Computed values

the O_Ni defect 1.4 Å beneath the Al-terminated (100) surface of NiAl (off-site relaxation of O) was studied in BEEF-vdW on rescaled rev-vdW-DF2 geometries (remark: the same calculation in rev-vdW-DF2 missed its lab check on pure metals), where its solute segregation energy (zero at the corresponding site 4.3 Å deep, negative where this site is more stable) equals -2.26 eV.
Ni at the Cu(111)/TaN(0001) coincidence interface with Ta-terminated WC-type TaN (one solute atom per 0.66 nm², with TaN strained -0.6% and -0.6% to fit a 4:3 surface-cell match at 30° rotation) was studied in DFT-PBEsol (remark: the same calculation in r2SCAN missed its lab check; an idealized interface, with no sites tried inside the TaN; the conductor would break within itself first), where its solute-induced change in the work of separation per solute atom in the Rice-Wang model, solute on the TaN side after fracture (negative = embrittling) equals 0.14 eV.